Computed values

Al-site Si (SiAl) (next to 8 Ag and 4 Al) in Ag5Al3 (P-4m2, tetragonal) (on 1 of 12 sublattice sites) was studied in HSE (remark: doubtful: it includes the strain energy of another functional's geometry), where its energy of substitution equals 1.0 eV.

Ba-site Lu (LuBa) in cubic barium zirconium oxide (Pm-3m, cubic) (on 1 of 8 sublattice sites) was studied in PET-MAD-S 1.6+D3(BJ) (machine-learned potential) (remark: doubtful), where its energy of substitution equals 1.3 eV.

Hg-site Sb (SbHg) in Mg2HgS3 (Fdd2, orthorhombic) (on 1 of 4 sublattice sites) was studied in r²SCAN, where its energy of substitution equals 1.6 eV.

Te substituting for Si in Ba3SiO5 (I4/mcm) (1 in 4) was studied in r²SCAN, where its energy of substitution equals 7.4 eV.

Vanadium-site Nb (Nb_V) in V2CdCl6 (C2/m, monoclinic) (on 1 of 6 sublattice sites) was studied in r2SCAN+rVV10 (remark: not the ground state; doubtful: the cells may be in different spin or electronic states, so their differences needn't come from the stated change), where its energy of substitution equals 1.5 eV.

Within HSE, S-site Cl (ClS) in AgCu2TiS4 (I-42m, tetragonal) (on 1 of 16 sublattice sites) is found to have an energy of substitution of -1.6 eV.

Pb substituting for Ge (site 1 of 3) in HfCo6Ge4Si2 (P312) (1 in 12) was studied in PET-OMAD-S (machine-learned potential), where its energy of substitution equals 2.9 eV.

Within GGA-PBEsol, Hf-site Na (NaHf) in Hf2Ge (I4/mcm, tetragonal) (on 1 of 16 sublattice sites) is found to have an energy of substitution of 3.3 eV.

Within LDA, Pb substituting for In (site 2 of 2) in In3GaAs2Sb2 (Pmm2) (1 in 12) (remark: doubtful: it includes the strain energy of another functional's geometry) is found to have an energy of substitution of 0.9 eV.

Within r²SCAN, Se-site Sb (SbSe) in ordered BaSe0.25Te0.75 (Cmmm, orthorhombic) (on 1 of 4 sublattice sites) is found to have an energy of substitution of 3.1 eV.

Within PET-OMat-S (machine-learned potential), Ru-site Nb (NbRu) in RuAl2 (Fddd, orthorhombic) (on 1 of 8 sublattice sites) is found to have an energy of substitution of 2.0 eV.

Zn-site Mg (MgZn) (site 3 of 3) in Sr2Pd4Zn5 (Fmmm, orthorhombic) (on 1 of 15 sublattice sites) was studied in HSE, where its energy of substitution equals 0.2 eV.

Cl substituting for S in PdSeS (P3m1) (1 in 9) was studied in PET-OMAD-S (machine-learned potential) (remark: doubtful: it includes the strain energy of another functional's geometry), where its energy of substitution equals -0.1 eV.

Within GAM, Rb at the K position in rhombohedral KNbO$_3$ (R3m) (1 in 7) (remark: doubtful: it includes the strain energy of another functional's geometry) is found to have an energy of substitution of 0.4 eV.

Within HSE, Ni substituting for Ge in Cu2ZnGeTe4 (I-42m) (1 in 4) (remark: doubtful: it includes the strain energy of another functional's geometry) is found to have an energy of substitution of 1.2 eV.

Within GGA-PBEsol, Bi-site Pb (PbBi) (5-fold site) in Ba2SrPd4Bi3 (C222, orthorhombic) (on 1 of 9 sublattice sites) is found to have an energy of substitution of 0.4 eV.

Within r2SCAN+SOC, Sn substituting for Mg in antifluorite Mg2Ge (Fm-3m) (1 in 32) is found to have an energy of substitution of 1.9 eV.

Ga-site Be (BeGa) in hexagonal gallium mononitride (on 1 of 18 sublattice sites) was studied in HSE (remark: doubtful: it includes the strain energy of another functional's geometry), where its energy of substitution equals 1.8 eV.

S-site Cl (ClS) (site 4 of 4) in RbIn5S8 (C2/m, monoclinic) (on 1 of 16 sublattice sites) was studied in LDA (remark: doubtful: it includes the strain energy of another functional's geometry), where its energy of substitution equals -0.2 eV.

Sn-site In (InSn) in ordered CaPd2Sn0.5Si1.5 (P-4m2, tetragonal) (on 1 of 4 sublattice sites) was studied in PET-OMAD-S (machine-learned potential), where its energy of substitution equals 0.2 eV.

Mo-site Al (AlMo) in AlB2-type molybdenum diboride (on 1 of 8 sublattice sites) was studied in GGA-PBEsol, where its energy of substitution equals 0.8 eV.

N-site Se (SeN) (site 6 of 6) in HfZr4TiN6 (P4mm, tetragonal) (on 1 of 24 sublattice sites) was studied in GGA-PBEsol, where its energy of substitution equals 4.8 eV.

Within LDA, Pb substituting for Si in VSi2 (I4/mmm) (1 in 18) (remark: doubtful: it includes the strain energy of another functional's geometry) is found to have an energy of substitution of 3.6 eV.

Within r²SCAN, Hg-site Sn (SnHg) in zinc blende mercury(II) selenide (F-43m, cubic) (on 1 of 16 sublattice sites) is found to have an energy of substitution of 0.4 eV.

Within PET-MAD-S 1.6+D3(BJ) (machine-learned potential), Se-site Sb (SbSe) (3-fold site) in Se2Cl (C2/m, monoclinic) (on 1 of 24 sublattice sites) is found to have an energy of substitution of -0.7 eV.

Within r²SCAN, Pt-site Ag (AgPt) in A15 Mo3Pt (on 1 of 8 sublattice sites) is found to have an energy of substitution of 2.0 eV.

Within OFR2, As-site Ti (TiAs) in Fr2NaAsBr6 (Fm-3m, cubic) (on 1 of 4 sublattice sites) (remark: doubtful: the run may have ended in a false, metastable or unconverged electronic or spin state) is found to have an energy of substitution of -3.4 eV.

Sb-site Pb (PbSb) in Sc4SbS3 (P6_3/mmc, hexagonal) (on 1 of 6 sublattice sites) was studied in LDA (remark: doubtful: it includes the strain energy of another functional's geometry), where its energy of substitution equals 1.0 eV.

Within GGA-PBEsol, O-site F (F_O) (next to 1 Ti and 2 V) in TiVO4 (I4_1md, tetragonal) (on 1 of 24 sublattice sites) is found to have an energy of substitution of -0.8 eV.

Within LDA, Sb-site Bi (BiSb) (site 6 of 6) in Sb6Se2Te7 (P1, triclinic) (on 1 of 12 sublattice sites) (remark: doubtful: it includes the strain energy of another functional's geometry) is found to have an energy of substitution of -0.2 eV.

Within r2SCAN+D3(BJ)+SOC, Te-site Bi (BiTe) (site 1 of 2) in ordered PtS0.75Se0.75Te0.5 (P1, triclinic) (on 1 of 4 sublattice sites) (remark: doubtful: it includes the strain energy of another functional's geometry) is found to have an energy of substitution of 0.3 eV.

Within PET-OMat-S (machine-learned potential), Ta-site Hf (HfTa) (site 2 of 2) in ordered TaW0.5Mo0.5N2 (P2/m, monoclinic) (on 1 of 8 sublattice sites) is found to have an energy of substitution of -0.9 eV.